DFT results

According to HSE06, Ni on B's site in BN [F-43m] (charge 0, spin 3/2, about Td symmetry, nucleus: B with 4 N at 1.56 Å, 3.61 Å from the atom with the most spin, mean of 6 alike) (remark: in a test radical the isotropic part was over 25% off the all-electron value) has an isotropic ¹¹B hyperfine coupling constant of -0.14 MHz and a ¹¹B anisotropic hyperfine constant b (A∥ = a + 2b) of 0.48 MHz.